DFT results

NbZrGe (space group Pnma)
functional: r2SCAN
ΔEf: -0.76 eV/atom

AuZr2 (space group I4/mmm), (107)-oriented surface
functional: r2SCAN
work function Φ: 3.81 eV

HfZr5Si4 (space group P4/m), (001) surface
functional: r2SCAN
remark: on the Zr side of (001), with the saddle 0.91 eV below the gas
kinetic barrier to dissociative adsorption of H2O gas with the r2SCAN meta-GGA: 0.00 eV

SnCdAg2Se2S2 (space group Pc)
functional: HSE06
calculated minimum vertical gap between the valence and conduction bands: 1.32 eV